{"formula": "Ga₂AsCl", "sg": "Pmn2₁, No. 31", "xc": "DFT-PBEsol", "lattice constant a [Å]": 3.945, "lattice constant b [Å]": 5.708, "lattice constant c [Å]": 9.238, "density [g/cm³]": 3.989, "mean distance to the nearest neighbour [Å]": 2.426, "shortest distance from Cl to its first shell of neighbours [Å]": 2.488}
{"formula": "KScSn₂O₆", "sg": "Amm2, No. 38", "xc": "MACE-MPA-0+D3(BJ) (machine-learned potential)", "bulk modulus [GPa]": 126}